{"formula": "a single Ni adatom on bare NiAl(110)", "xc": "r2SCAN+rVV10", "adatom–Ni bond length (shortest) at the most stable site [angstrom]": 2.27, "zad − z_top(clean) at the lowest-energy site [angstrom]": 1.38, "net atomic charge from Bader analysis at the most stable site [e]": -0.71, "magnitude of the Hirshfeld atomic spin population N↑ − N↓ of the adatom at the minimum-energy site [μ_B]": 0.48}
{"formula": "a single Ru adatom on Ni(100)", "xc": "RPBE", "adatom–Ni bond length (shortest) at the most stable site [angstrom]": 2.39, "zad − z_top(clean) at the lowest-energy site [angstrom]": 1.61, "net atomic charge from Bader analysis at the most stable site [e]": -0.03, "magnitude of the Hirshfeld atomic spin population N↑ − N↓ of the adatom at the minimum-energy site [μ_B]": 2.15}
{"formula": "single Ru adatom on Cu(111) with Ni in a quarter of its top layer", "xc": "r2SCAN+rVV10", "remark": "the added element's arrangement is assumed", "adatom–Ni bond length (shortest) at the most stable site [angstrom]": 2.23, "zad − z_top(clean) at the lowest-energy site [angstrom]": 1.77, "net atomic charge from Bader analysis at the most stable site [e]": 0.09, "magnitude of the Hirshfeld atomic spin population N↑ − N↓ of the adatom at the minimum-energy site [μ_B]": 2.62}
{"formula": "a single Ru adatom on one layer of pseudomorphic Ni on Ru(0001)", "xc": "DFT (PBEsol)", "remark": "the added element's arrangement is assumed", "nearest-neighbour distance to Ni at the saddle point for the most facile hop [angstrom]": 2.23, "height h at the TS of the most favorable hop, above the top atom of the clean surface [angstrom]": 1.46, "Bader charge at the saddle point of the lowest-barrier hop [e]": -0.01, "abs(ms) of the adatom from Hirshfeld partitioning, saddle point of the lowest-barrier hop [μ_B]": 2.03}